Simulation summary

- triclinic CsRb$_5$Au$_2$C$_8$N$_8$ (P1, triclinic): r²SCAN average nearest-neighbor distance around Rb (CN = 10) 3.256 angstrom